Calculated properties

According to HSE, LaYO2(O2) [Cm, No. 8] has a calculated band gap Eg of 5.4 eV. At the r²SCAN level, Y3Co [Pnma, No. 62] (ISPIN = 1) shows a calculated band gap Eg of 0.0 eV. Experimentally, Y3Co (Pnma) has a band gap of 0 eV (a metal, no gap). At the HSE level, Mg2V2O7 [C2/m, No. 12] shows a calculated band gap Eg of 4.0 eV. According to r²SCAN, SrTe2 [I4/mcm, No. 140] has a calculated band gap Eg of 0.6 eV.